Simulation summary

When the ordered Ta0.5Nb0.5C (010) surface (space group R-3m) (4.7 Å thick layer) is calculated with DFT-PBEsol, the E_vac − EF is 4.16 eV. When a tantalum-on-niobium substitution in NbHfS4 (space group P-3m1) (substitution level 1/4) is calculated with DFT-PBE (remark: doubtful: it includes the strain energy of another functional's geometry), the substitution energy E_sub is -0.13 eV. When a cadmium-on-thallium substitution in a sheet of GaTlSSe (11.1% Cd doping) is calculated with DFT-PBEsol (remark: doubtful), the E_vac − EF is 5.41 eV. When a neutral Ti interstitial in Bi2Ti4O11 (space group C2/m) (34-atom cell, from the pure elements) is calculated with DFT-PBE, the defect formation enthalpy ΔHf is -0.02 eV.